{"compound": "GeCSi6", "space_group": "Pm, monoclinic", "method": "DFT (PBE)", "remark": "doubtful: it includes the strain energy of another functional's geometry", "mixing enthalpy with respect to R3m GeSi3 and R3m CSi3 [meV/atom]": 49.87}